First-principles data

formula & symmetry & case & functional & remark & net unpaired spin on all hafnium atoms combined [electrons] & net unpaired spin on all oxygen atoms combined [electrons] & net unpaired spin on all tantalum atoms combined [electrons] & net unpaired spin on all yttrium atoms combined [electrons] \\
\hline
o-hafnium oxide & Pca2_1, orthorhombic & pair made of a substitutional yttrium impurity at the hafnium site and a substitutional tantalum impurity at the hafnium site (YHf–TaHf), defect charge -1, electron spin 1/2, point symmetry ~C1 & DD-PBE0 on HSE06 geometries & the electron may be partly the host's own & 0.06 & 0.23 & 0.70 & 0.00 \\